First-principles data

crystal  functional  remark  result
HfSi$_2$/CdZnTe$_2$ (001) contact  r²SCAN with HSE06 band edges  this method failed a lab check: a barrier's change between two contacts on one III–V crystal; this method failed a lab check: a barrier's change between two nitrides or other such compounds on Si or Ge  electron barrier 0.69 eV; hole barrier 0.79 eV
In0.625Al0.375As0.875P0.125/In0.875Al0.125P on InP(001)  HSE06+SOC  -  electron barrier from the first layer into the second 0.071 eV; hole barrier from the first layer into the second 0.242 eV; calculated first layer's gap 1.259 eV; calculated second layer's gap 1.573 eV
MgSe/ZnS0.25Te0.75 on InP(001)  HSE06+SOC  -  electron barrier from the first layer into the second -0.052 eV; hole barrier from the first layer into the second -1.651 eV; calculated first layer's gap 3.524 eV; calculated second layer's gap 1.821 eV
In (101)/Ta$_2$O$_5$ (110) interface  r²SCAN+rVV10 with HSE06 band edges  -  electron barrier 1.32 eV
P$\bar{6}$2m CaAgP (10$\bar{1}$0)/R3m MoS$_2$ (0001)  r²SCAN+rVV10 with HSE06 band edges  -  valence offset (film less substrate) 1.16 eV; conduction offset (film less substrate) -0.11 eV
R$\bar{3}$m Bi (01$\bar{1}$2)/Immm Li$_2$PdO$_2$ (011) stack  r²SCAN+rVV10  -  shortest distance across 3.02 Å; interface dipole 0.90 eV
I4/mcm Mo$_2$B (001)/Pnma CuSbS$_2$ (001) stack  r²SCAN+rVV10  this method failed a lab check: work of separation  work of separation 3.06 J/m²
P4$_2$/m PdS (100)/P$\bar{4}$m2 InGaSb$_2$ (100) [zincblende (110)] stack  r²SCAN+rVV10  -  work of separation 1.13 J/m²; shortest distance across 2.45 Å; interface dipole 0.72 eV
2D heterostructure CdPSe$_3$/WTe$_2$  r²SCAN+rVV10 with HSE06 band edges  this method failed a lab check: barrier for holes  hole barrier from the lower sheet into the upper 1.495 eV
TiIr3 on AlN(10-10)  r2SCAN  -  interface energy 2.38 J/m²
R3m MoS$_2$ (0001)/6H SiC (0001)B  r²SCAN+rVV10 with HSE06 band edges  -  valence offset (film less substrate) 0.18 eV; conduction offset (film less substrate) -1.32 eV
BeAu on SiGe(001)  r2SCAN  -  interface energy 0.79 J/m²
Pbam PbZrO$_3$ (001) (distorted by relaxation)/Fm$\bar{3}$m TiN (100) stack  r²SCAN+rVV10  carriers leaked into the film; an idealized interface; this method failed its lab check  inverse interface capacitance with frozen ions -0.1 m²/F; added equivalent oxide thickness with frozen ions 0.0 Å
Ga$_{0.9}$Si$_{0.1}$O$_{1.55}$–Si interface  dielectric-dependent PBE0  a learned potential made the glass; this method failed its lab check  calculated insulator gap 5.164 eV
Pt$_3$Sn (111)/MoO$_3$ (100) interface  r²SCAN+rVV10 with HSE06 band edges  -  electron barrier 0.39 eV
IrO$_2$/CdS (0001) contact  r²SCAN with HSE06 band edges  this method failed a lab check: a barrier's change between two contacts on one III–V crystal; this method failed a lab check: a barrier's change between two nitrides or other such compounds on Si or Ge  electron barrier 0.89 eV; hole barrier 1.28 eV